DFT results

amorphous InGaZnO4 of low density (4.75 g/cm³), O atom (neighbours Ga at 1.84 Å (which has 3 O), Ga at 1.87 Å (4 O), In at 2.34 Å (5 O); 2.59 Å from the defect) at an O vacancy holding two H (charge 0; as two H on metals; the missing O was bonded to 2 In, 1 Ga and 1 Zn; nearest metals In at 2.0 Å, Ga at 2.3 Å, In at 2.5 Å, Zn at 2.5 Å and Zn at 3.4 Å); r²SCAN ΔSCF (remark: not checked against measurements; a learned potential made the glass); O 1s core-level shift (CLS) from the mean O binding energy in the pristine film 0.08 eV